DFT results

| Crystal | System | Functional | Remark | Energy of the crystal that it was cut from relative to the bulk α (corundum, R-3c) phase [meV per cation] |
|---|---|---|---|---|
| freestanding (-201)-oriented film of θ-phase Al2O3 (C2/m, 2 cation layers thick) | Miller indices referred to a 11.8 × 2.9 × 5.6 Å cell, clean surface | r²SCAN+rVV10 | not checked against measurements | 76.9 |